Computed values

Crystal, Symmetry, System, Method, Remark, Formation energy from the elements [eV per atom]
CoPt7Si2, I4/mmm, -, DFT (r2SCAN), -, -0.50
Sr2FeAsO6, I4/m, spins ferromagnetic, hybrid DFT (HSE06), doubtful: it includes the strain energy of another functional's geometry, -2.22
Pb2MgSe3, Immm, -, WC, doubtful: it includes the strain energy of another functional's geometry, -0.82
La6InGa2, P-62m, -, DFT (LDA), doubtful: it includes the strain energy of another functional's geometry, -0.39
PtSn4, P3121, -, optB88-vdW, doubtful: it includes the strain energy of another functional's geometry, -0.18
Co4CuSe8, F-43m, -, hybrid DFT (HSE06), doubtful: it includes the strain energy of another functional's geometry, -0.34
NbCr5, Cmmm, -, hybrid DFT (HSE06), doubtful: it includes the strain energy of another functional's geometry, 0.94
BaFe4O7, P63/m, -, DFT (r2SCAN), not the ground state, -1.84
HfPt2, I4/mmm, -, hybrid DFT (HSE06), -, -1.20
Ni3CuInBi, P-6m2, -, OFR2, doubtful: it includes the strain energy of another functional's geometry, 0.17
Cs2VCl5Br, I4mm, -, DFT (r2SCAN), -, -1.84
VGa2, Fddd, -, DFT (r2SCAN), -, -0.09